First-principles data

crystal, symmetry, system, method, formation energy [eV/atom]
GeSnC, I4₁md, -, DFT (PBEsol), 0.75
Ti2PdIrSiGe, P21, 2 + 2 superlattice, r2SCAN meta-GGA, -0.86